First-principles data

Formula, Space group, Case, Functional, Mean specific surface energy [J/m²], Directionally averaged mean tensile surface stress f [N/m]
AgTe3(211), Im-3m, "terminated by AgTe over 2 Te and, on the other side, terminated by 2 Te over AgTe", r2SCAN+rVV10, 0.41, 0.3